Computed values

Calculations on MgZnO$_2$ (magnesium zinc oxide) [#123] with PET-OMat-S (machine-learned potential) yield an energy of mixing from MgO and ZnO in the Fm-3m structure of -7.157 meV/atom.